DFT results

Calculations on the (331) face of YFe4Al in F-43m with DFT (r2SCAN) yield a surface energy of 1.74 J/m^2.
Calculations on Al2Si2O7 in C2/c with DFT (r2SCAN) yield an ion-clamped dielectric constant of 2.71, a wavenumber of the softest optical phonon of 131 cm^-1 and a maximum phonon frequency ω_max at Γ (with NAC) of 1181 cm^-1.
Calculations on LaZnGa in C2/m with DFT (r2SCAN) yield a heat of formation of -0.61 eV per atom.
Calculations on PdCd2In in P63/mmc with DFT (r2SCAN) yield a G of 30 GPa and a Young's modulus (Y) of 81 GPa.
With HSEsol, we obtain for SrAu2S2 in I41/amd a heat of formation of -1.00 eV per atom.
With hybrid DFT (HSE06), we obtain for Ag2HgSiTe2Se2 in C2 (temperature: 300) a lattice part of the thermal conductivity parallel to c at 300 K (Boltzmann transport theory, HSE06 hybrid DFT) of 0.50 W m⁻¹ K⁻¹.
With DFT (r2SCAN), we obtain for MoAlSi in P3212 a ρph(300 K) along the best-conducting direction (r2SCAN) of 28.45 μΩ-cm, a r2SCAN electrical resistivity anisotropy ratio (max/min) of 2.45, a phonon-limited resistivity at 77 K from the Ziman formula (r2SCAN) of 4.32 μΩ-cm, a phonon-limited (1/ρ)(dρ/dT) at T = 300 K from r2SCAN of 0.404 % per K, a r2SCAN Drude scattering time τ at 300 K of 11.5 fs and a plasma energy ħω_p (r2SCAN) of 3.00 eV.
Calculations on Gd2ZrO5 in Cmcm with Boltzmann equation in the hybrid HSE06 yield a ratio of coherences' conductivity κC to total lattice thermal conductivity at 300 K (Boltzmann equation, HSE06) of 3.52 % and a phonon ⟨Γ/ω⟩ at 300 K (HSE06, BTE) of 2.02 %.
With DFT (r2SCAN), we obtain for the (40-1) face of NbMo4 in C2/m an E_vac − EF of 4.48 eV.
With DFT (r2SCAN), we obtain for TiNi3Al2 in P-3m1 a G of 78 GPa and a Young's modulus (Y) of 205 GPa.
With DD-RSH-CAM with spin-orbit coupling, we obtain for stannite CuZn2GaS4 a calculated DD-RSH-CAM direct–fundamental gap difference Eg,dir − Eg of 0.00 eV.
Calculations on ZnBe2S3 in Fdd2 with DFT (r2SCAN) yield a net magnetization of 0.00 μB per atom.
With r²SCAN+U+rVV10, we obtain for Cu3(OH)2F4 in P21/c a net magnetization of 0.00 μB per atom.
Calculations on La5P4Te in Immm with r²SCAN+rVV10 yield a net magnetization of 0.00 μB per atom.
Calculations on Ca2NiGaO5 in Ima2 with DFT (r2SCAN) yield a V/N of 11.8 Å^3/atom.
With hybrid DFT (HSE06), we obtain for BiBO3 in P21/c a static relative permittivity of 14.7.
With AMSET without the carriers' screening of phonons (r²SCAN's bands fitted to HSE06's, with spin-orbit coupling), we obtain for Cu2WO4 in P-1 an AMSET carrier mobility at an n-type doping level of 10¹⁹ cm⁻³ and T = 900 K of 0.0 cm²/(V s).
Calculations on the (121) face of Mn3Ta2O8 in I41/a with r²SCAN+U (remark: perhaps lowered by a distortion) yield a surface energy of 0.96 J/m^2.
Calculations on DyOF in R-3m with r²SCANh (remark: 4f levels left out) yield a calculated VBM–CBM gap of 6.41 eV.
With r²SCAN+rVV10, we obtain for Cu5As in Cmmm a mass per unit volume of 8.96 g/cm³, a decomposition energy ΔEd (compound minus competing phases) of 24 meV/atom, a cohesive energy Ec of 3.93 eV per atom and an electronic density of states at the Fermi level N(EF) of 0.30 per eV per atom.
Calculations on Nb5Sb4 in I4/m with isotropic Eliashberg theory in r²SCAN yield a Tc (iso. Eliashberg, r2SCAN) of 0.1 K. As measured, it has a superconducting temperature of 8.6 K.
Calculations on LiAg6F12 in P-1 with hybrid DFT (HSE06) yield a calculated VBM–CBM gap of 0.55 eV.
With r²SCANh, we obtain for Ba2Ta2O7 in Cmcm a calculated direct band gap of 4.30 eV, a calculated band gap including spin-orbit coupling of 4.23 eV, a mass per unit volume of 7.68 g/cm³ and a decomposition energy ΔEd (compound minus competing phases) of 14 meV/atom.
With r²SCAN+D4, we obtain for HfSeS in P3m1 a r2SCAN-BTE κl ∥ a at 300 K of 14.41 W m⁻¹ K⁻¹, a κph(300 K) parallel to b from the Peierls–Boltzmann equation at the r²SCAN level of 14.41 W m⁻¹ K⁻¹, a c-axis phonon thermal conductivity κph at T = 300 K (Boltzmann transport equation, r²SCAN meta-GGA) of 1.70 W m⁻¹ K⁻¹, a four-phonon scattering fraction for heat-carrying modes at 300 K from the Boltzmann transport equation with r2SCAN of 7.2 %, a phonon mean free path at which the normalized cumulative κL reaches 0.5 (BTE with r2SCAN, T = 300 K) of 70.5 nm and a mean κ_lat at 300 K with no phonon–isotope scattering (r2SCAN phonon BTE) of 10.25 W m⁻¹ K⁻¹.